GGA-PBEsol predicts that Br replacing Se (4-fold site) in Chevrel-phase LaMo6Se8 (1 in 16) has a substitution energy E_sub of 0.3 eV.
r²SCAN predicts that Zn substituting for Au in ScCo4Au (space group F-43m) (1 in 4) has a unit-cell parameter a of 6.819 angstrom, an average distance from the impurity site to the 16 nearest atoms of 2.845 angstrom and a lattice volume change on a per-atom basis of -0.766 %.
AM05 predicts that a neutral N self-interstitial in Ca6FeN5 (space group P63/mcm) (24-atom cell) has an electronic density of states near the Fermi level (within about 0.4 eV) of 0.309 states/eV per atom, a spin polarisation near the Fermi level of -6.95 %, a total magnetic moment per cell of 4.227 μ_B and a maximum local spin moment of 1.794 μ_B.
r²SCAN+SOC predicts that the (100) surface of La4Pd2Ag5 (space group P2/m) (22.1 Å film) has a work function Φ of 3.5 eV.